When the recoil ejection of N from the surface of initially clean Mo(110) with 4.8 N atoms added per nm² (kick along the outward normal to the N atom, which has 3 N-Mo bonds to the surface and is outermost, 0.84 nm² cell at 0 K, one trajectory after a recoil of 7.613 eV) is calculated with r2SCAN molecular dynamics, the atomic-sphere-projected spin magnetic moment of the nitrogen at 5.48 fs into the trajectory is 0.00 μB, the atomic-sphere-projected spin magnetic moment of the nitrogen at 12.61 fs into the trajectory is 0.00 μB, the atomic-sphere-projected spin magnetic moment of the nitrogen at 23.8 fs into the trajectory is 1.54 μB, the atomic-sphere-projected spin magnetic moment of the nitrogen at 39.74 fs into the trajectory is 1.76 μB and the atomic-sphere-projected spin magnetic moment of the nitrogen at 59.39 fs into the trajectory is 1.86 μB.